DFT results

We ran MACE-MPA-0 (machine-learned potential) on RhPt5Ag4 intermetallic (P4/mmm, No. 123) and found that its ΔHf is 0.03 eV atom⁻¹.